InGaZnO4 (amorphous, low density, 5.53 g/cm³), O atom (bonded to 1 Ga and 2 Zn; to 1 Ga and 3 Zn without the defect; 3.40 Å from the defect) at interstitial H (charge +1; as a hydroxyl; nearest metals Zn at 2.4 Å, Zn at 2.4 Å, Zn at 2.4 Å, Ga at 2.4 Å and In at 2.7 Å) by LAK on r2SCAN geometries (remark: such values missed their lab check; a learned potential made the glass) → nuclear quadrupole coupling constant C_Q of ¹⁷O 3.65 MHz
bare Cu(111) slab, trimethylaluminium adsorbed on a full inhibitor layer of acetic acid (bound by AcOH → C2H3O2* + ½ H2; 6.7 per nm²), 1.48 nm² surface unit cell by r2SCAN+rVV10 (remark: not checked against measurements) → molecular adsorption energy, E(surface + molecule) − E(surface) − E(molecule) -0.38 eV
amorphous In-Ga-Zn oxide (In:Ga:Zn = 1:1:2), In atom (neighbours O at 2.06, 2.08, 2.19 and 2.43 Å; nearest metal Zn at 3.11 Å; 2.04 Å from the defect) with the most spin in its sphere at an O vacancy (charge +1; the missing O was bonded to 1 In and 2 Zn; nearest metals Zn at 1.9 Å, In at 2.0 Å, Zn at 2.4 Å, Zn at 2.8 Å and In at 3.4 Å) by LAK on r2SCAN geometries (remark: a learned potential made the glass; this form is never the stable one in HSE06) → s-orbital spin population in the atom's PAW sphere 0.091 electrons, p component of the local spin magnetization in the PAW sphere 0.074 electrons, local d spin magnetization in the PAW sphere 0.003 electrons
trivalent silicon center bonded to one Si and two O atoms near the interface in SiO2-covered Si0.75Ge0.25(110) strained to match Si, 1.4 Å into the amorphous SiO2 from interface 1, total charge 0, reaction: Si-H + HF → Si-F + H2 by r2SCAN+rVV10 (remark: one path at one site in one model; not checked against measurements) → barrier for the forward reaction 1.45 eV